Calculated properties

1. Zn4RhSc in F-43m, (100)-oriented surface, terminated by half a layer of Rh, with 2 Zn beneath: r2SCAN tensile surface stress averaged over directions 1.7 N/m